First-principles data

rev-vdW-DF2 run on solid Pd(C11H21N2)(allyl) (C11H21N2 has SMILES CC(=CC(C)=NC(C)C)[N-]C(C)C), molecular crystal, space group P21/c, 4 formula units per primitive cell finished: D_calc = 1.505 g cm⁻³, lattice parameter along the unique axis = 17.111 Å
r2SCAN+rVV10 run on Hf0.25Zr0.75O2 in the tetragonal P42/nmc structure with La replacing 6.25% of the cations, charge-balanced by vacancies on 1.56% of the O sites, stress-free, one quasi-random Zr23Hf7La2O63 cell finished: density (ρ) = 7.046 g cm⁻³, effective polar phonon wavenumber = 165 1/cm
r2SCAN+rVV10 run on Ga-doped monoclinic Hf0.75Zr0.25O2 (P21/c) with Ga on 12.5% of cation sites and charge-compensating vacancies on 3.12% of O sites, stress-free, one quasi-random Hf21Zr7Ga4O62 cell finished: density (ρ) = 8.576 g cm⁻³, effective polar phonon wavenumber = 335 1/cm
r2SCAN+rVV10 run on tetragonal P42/nmc HfO2 co-doped with La on 3.12% of cation sites and H on 1.56% of anion sites, stress-free, one quasi-random Hf31LaO63H cell (remark: the tetragonal cell is distorted, and is tetragonal only on average) finished: density (ρ) = 10.379 g cm⁻³
r2SCAN+rVV10 run on Ho-doped monoclinic ZrO2 (P21/c) with Ho on 18.8% of cation sites and charge-compensating vacancies on 4.69% of O sites, stress-free, one quasi-random Zr26Ho6O61 cell finished: density (ρ) = 6.258 g cm⁻³, effective polar phonon wavenumber = 336 1/cm
r2SCAN+rVV10 run on Al-substituted polar orthorhombic Hf0.25Zr0.75O2 with Al on 6.25% of cation sites and 1.56% of the O sites vacant to compensate it, stress-free, one quasi-random Zr23Hf7Al2O63 cell finished: density (ρ) = 6.846 g cm⁻³, effective polar phonon wavenumber = 279 1/cm
PBEsol run on Rh (Fm-3m, No. 225), random substitution of rhodium by antimony, 12.0 per 100 lattice sites finished: D_calc = 12.3 g cm⁻³, ΔV/V_0 vs. the defect-free crystal with equal site count (uncertainty ≥ 0.5 percentage points) = 5.6 %
r2SCAN+rVV10 run on tetragonal P42/nmc HfO2 co-doped with Y on 6.25% of cation sites and H on 3.12% of anion sites, stress-free, one quasi-random Hf30Y2O62H2 cell finished: density (ρ) = 10.218 g cm⁻³, effective polar phonon wavenumber = 158 1/cm
r2SCAN+rVV10 run on tetragonal (P42/nmc) ZrO2 with Al on 6.25% of the cation sites and compensating vacancies on 1.56% of the O sites, with the dopants filling adjacent cation planes in turn, normal to the polar phase's c axis, stress-free, Zr30Al2O63 cell finished: density (ρ) = 5.927 g cm⁻³, effective polar phonon wavenumber = 229 1/cm
rev-vdW-DF2 run on solid Ti(C13H19)2 (C13H19 has SMILES C=C(C)[CH-]C1=CCC2CC1C2(C)C), molecular crystal, space group P212121, 8 formula units per primitive cell finished: D_calc = 1.223 g cm⁻³, minimum lattice parameter, min(a, b, c) = 12.084 Å, median(a, b, c) = 14.943 Å, longest unit-cell edge = 23.978 Å
r2SCAN+rVV10 run on HfO2 in the tetragonal P42/nmc structure with Y replacing 12.5% of the cations, charge-balanced by vacancies on 3.12% of the O sites, clamped to the polar phase's (111) plane at -2% biaxial strain, in its own lowest orientation, one quasi-random Hf28Y4O62 cell (remark: the tetragonal cell is distorted, and is tetragonal only on average) finished: density (ρ) = 9.970 g cm⁻³, effective polar phonon wavenumber = 205 1/cm
PBEsol run on ZrSi2 (Cmcm), randomly placed interstitial O atoms, 5.9 per 100 lattice sites finished: D_calc = 4.88 g cm⁻³, ΔV/V_0 vs. the defect-free crystal with equal site count (uncertainty ≥ 0.5 percentage points) = 4.5 %
r2SCAN+rVV10 run on monoclinic (P21/c) HfO2 with La on 6.25% of the cation sites and V on 6.25% of the cation sites, stress-free, one quasi-random Hf28La2V2O64 cell finished: density (ρ) = 9.479 g cm⁻³, effective polar phonon wavenumber = 316 1/cm
rev-vdW-DF2 run on solid C12H28GeN2S2Se (SMILES CN(C)CC(C)(C)[S][Ge]1([Se-])[S]C(C)(C)C[N+]1(C)C), molecular crystal, space group P21/c, 4 formula units per primitive cell finished: D_calc = 1.611 g cm⁻³, lattice parameter along the unique axis = 19.080 Å
rev-vdW-DF2 run on solid Au(PCl3)Cl, molecular crystal, space group P21/c, 4 formula units per primitive cell finished: D_calc = 3.868 g cm⁻³, lattice parameter along the unique axis = 14.505 Å, lowest optical phonon frequency at q = 0 = 21 1/cm
rev-vdW-DF2 run on molecular solid Pb(C4H10NS)2 (C4H10NS SMILES: CN(C)CC[S-]), molecular crystal, space group P212121, 4 formula units per primitive cell, an ordered model of a disordered crystal finished: D_calc = 2.168 g cm⁻³, minimum lattice parameter, min(a, b, c) = 10.412 Å, median(a, b, c) = 10.672 Å, longest unit-cell edge = 11.460 Å, lowest optical phonon frequency at q = 0 = 21 1/cm
rev-vdW-DF2 run on solid Ti(C6H6NO)2(OtBu)2 (C6H6NO has SMILES [O-]Cc1ccccn1), molecular crystal, space group P21/c, 8 formula units per primitive cell finished: D_calc = 1.263 g cm⁻³, lattice parameter along the unique axis = 17.659 Å
rev-vdW-DF2 run on solid Ti(C16H29Si)(C7H7) (C16H29Si has SMILES Cc1c(C(C)C)c(C(C)C)c(C)[c-]1[Si](C)(C)C, C7H7 has SMILES C1=CC=C[CH-]C=C1), molecular crystal, space group Cmce, 4 formula units per primitive cell, hypothetical packing copied from the Zr analogue finished: D_calc = 1.242 g cm⁻³, minimum lattice parameter, min(a, b, c) = 13.769 Å, median(a, b, c) = 14.541 Å, longest unit-cell edge = 20.750 Å
rev-vdW-DF2 run on solid In2(C10H22N2O2)(iPr)4 (C10H22N2O2 has SMILES CC(C)(C)N([O-])CCN([O-])C(C)(C)C), molecular crystal, space group P21/c, 4 formula units per primitive cell, hypothetical packing copied from the Ga analogue (remark: the real compound may be bridged, and far less volatile) finished: D_calc = 1.471 g cm⁻³, lattice parameter along the unique axis = 9.476 Å
rev-vdW-DF2 run on solid Ga(thd)3, molecular crystal, space group C2/c, 4 formula units per primitive cell, hypothetical packing copied from the Sc analogue, an ordered model of a disordered crystal finished: D_calc = 1.141 g cm⁻³, lattice parameter along the unique axis = 17.214 Å
r2SCAN+rVV10 run on Hf0.25Zr0.75O2 in the tetragonal P42/nmc structure with Ga replacing 12.5% of the cations, charge-balanced by vacancies on 3.12% of the O sites, stress-free, one quasi-random Zr21Hf7Ga4O62 cell (remark: the tetragonal cell is distorted, and is tetragonal only on average) finished: density (ρ) = 6.961 g cm⁻³, effective polar phonon wavenumber = 281 1/cm
PBEsol run on amorphous Ni30Al45N25, melt-quenched (remark: its elements have begun to separate, so it may depend on the cell's size; not fully relaxed; a learned potential made the glass) finished: mass density (ρ_m) = 4.67 g cm⁻³
r2SCAN+rVV10 run on HfO2:Ba,Mo (3.12 and 3.12 cat%, respectively) in the monoclinic P21/c phase, stress-free, one quasi-random Hf30BaMoO64 cell finished: density (ρ) = 9.944 g cm⁻³, effective polar phonon wavenumber = 330 1/cm
PBEsol run on NiSi (Pnma, No. 62), random substitution of nickel by silver, 3.1 per 100 lattice sites, or 6% of the Ni sites finished: D_calc = 6.17 g cm⁻³, ΔV/V_0 vs. the defect-free crystal with equal site count (uncertainty ≥ 0.5 percentage points) = 2.2 %